Calculated properties

r²SCAN gives O trapped at a vacancy of Ti in TiTaN2 [I41/amd] (O next to 1 Ti and 2 Ta and 3 N, including the vacancy's formation, O taken from H2O with release of H2, removed Ti referred to the pure element) (remark: not checked against measurements; the real crystal is probably full of vacancies, unlike this ideal one) a heat of solution without zero-point correction of 3.40 eV and a ZPE-corrected solution energy of 3.21 eV.
PBEsol gives the band of the twist of CH2 bonded to C and Ru (mixed with the rock of CH2 bonded to C and Ru; the lower in wavenumber of 2 such; one mode per cell) at the reacting site after the step Ru(dmbd)(CO)3 → Ru(dmbd)(CO)2* + CO (dmbd = 2,3-dimethylbutadiene) on (0001) face of beta-Si3N4 carrying 6.0 NH2 sites and 6.0 NH sites per nm² (1.5 nm² cell) (remark: such values missed their lab check in r2SCAN+rVV10; the product may have lower forms) a wave number (harmonic) of 756 cm^-1.
ωB97X-D3(BJ) gives the gas-phase abstraction Al(CH3CH(CH3)O)(CH3)2 + H → Al(CH3CH(CH3)O)(CH2)(CH3) + H2 a charge on Al in the first product from Hirshfeld population analysis of 0.58 e, a length of the new H-H bond in the second product of 0.76 Å and a Mayer bond order of the newly formed hydrogen–hydrogen bond in the second product of 1.00.
r²SCAN predicts that rhombohedral lithium tantalate [R3c] (LiNbO3-type structure, in biaxial tension in (0001), equal strains in the plane, free along its normal) (remark: the structure may change to another form before the highest stress; past the first instability in r2SCAN) has a bond distance r_Li–O (bond with the largest elongation, ε_biaxial = 12.8%) of 2.989 Å, a bond distance r_Li–O (bond with the largest elongation, ε_biaxial = 13%) of 3.027 Å, a bond distance r_Li–O (bond with the largest elongation, ε_biaxial = 13.2%) of 3.069 Å, a bond distance r_Li–O (bond with the largest elongation, ε_biaxial = 13.5%) of 3.037 Å, a bond distance r_Li–O (bond with the largest elongation, ε_biaxial = 13.8%) of 3.000 Å and a bond distance r_Li–O (bond with the largest elongation, ε_biaxial = 14%) of 3.040 Å.